{"compound": "Al substituting for Hf in a Pt(111)/monoclinic HfO2(010)/Pt(111) stack", "system": "in monoclinic HfO2, 10.5 Å from the outermost electrode layer at interface 2, site with 7 O nearest neighbours, areal density 9.4×10¹³ cm⁻²", "method": "DFT-HSE06", "remark": "one site in one model; run without spin; a hybrid's energy for a metal is a doubtful reference; not checked against measurements", "formation energy with E_F pinned to the electrode's Fermi level, against fcc Al and hcp Hf [eV]": 3.38}
{"compound": "extra H atom at an interstitial site in a stack of amorphous Al2O3 between TiN(001) electrodes", "system": "electrode side of interface 2, 3.6 Å from the interface, 8.6×10¹³ /cm²", "method": "DFT-r2SCAN", "remark": "one site in one model; not checked against measurements", "formation energy with E_F at the electrode Fermi level, relative to H2 molecules [eV]": 2.42}